Crystal & Space group & Case & Theory & Calculated band gap E_g [eV] \\
\hline
ordered Ga0.5Al0.5Sb0.25As0.75 & Cm & biaxial ε_∥ = +0.75%, (010) plane & HSE06@PBE & 1.1 \\
NaCuSe & P4/nmm & - & GGA-PBEsol & 0.0 \\
ordered Hf1.5Zr1.5N2O3 & Cm & uniaxial strain ε = +3% along [010] & RPBE & 2.9 \\
ordered AlSe0.5S0.5 & - & freestanding sheet & GGA-PBE & 2.0 \\